Calculated properties

With r²SCAN+rVV10, we obtain for C7H11KO9S [P-1] a formation energy per atom of -0.9 eV per atom.
Calculations on LiBaNpN3 [Cmcm] with r2SCAN yield a formation energy per atom of -1.2 eV per atom.
Calculations on the cesium mercury plutonium bromide Cs2HgPuBr6 [Pmmn] with r²SCAN+U yield an occupied Pu 5f band center relative to the valence band maximum of -2.23 eV, a Br 4p orbital occupancy per atom of 5.4 and an occupied Br 4p band center relative to the valence band maximum of -1.92 eV.
Calculations on AgHP2O6 [C2/c] with r²SCAN+rVV10 yield a formation energy per atom of -1.8 eV per atom.
With r2SCAN, we obtain for the yttrium ruthenium oxide Y5Ru2O12 [C2/m] a closest Ru–O contact distance of 1.94 angstrom and a closest Y–O contact distance of 2.21 angstrom.
With r2SCAN, we obtain for Y2B5 [P21/c] a mean imaginary dielectric constant ε₂ due to interband transitions at wavelengths of 800 to 2500 nm of 27.
Calculations on YInGeS4 [P21] with r2SCAN yield a r2SCAN gap without SOC of 1.67 eV.
Calculations on the sodium zinc sulfide Na6ZnS4 [P63mc] with r²SCAN shifted to the HSE06 gap yield a long-wavelength limit of the optical refractive index n_∞ of 1.94, an electronic contribution to the dielectric constant of 3.74, a n(589 nm) of 2.01, a birefringence in the long-wavelength limit of 0.012, a birefringence Δn at 589 nm of 0.013 and an Abbe value of 16.
Calculations on La5Pt5Au2 intermetallic [C2/m] with r2SCAN yield an ε_2^inter(0.5 eV) of 81, an ε_2^inter(0.75 eV) of 43, an ε_2^inter(1 eV) of 22, an ε_2^inter(1.25 eV) of 17, an ε_2^inter(1.5 eV) of 14 and an ε_2^inter(2 eV) of 13.
With r2SCAN, we obtain for Mg3B7O13S [I-4c2] an electron density-of-states effective mass of 5.1 mₑ, a N_C (300 K) of 2.9e+20 cm^-3, a splitting between the lowest CB and the next like-spin CB of 0.00 eV, an effective mass of a hole (m*_h) of 7.8 mₑ, a DOS effective mass m*_DOS (holes) of 6.5 mₑ and a N_V (300 K) of 4.2e+20 cm^-3.
Calculations on TlCr(SO4)2 [C2/m] with r²SCAN+U yield a formation energy per atom of -1.7 eV per atom.
With r2SCAN, we obtain for the sodium zinc gallium fluoride NaZnGaF6 [P-31c] a Bader partial charge averaged over Na sites of 0.92 e, a Bader partial charge averaged over Zn sites of 1.51 e, a Bader partial charge averaged over Ga sites of 2.19 e and a Bader partial charge averaged over F sites of -0.77 e.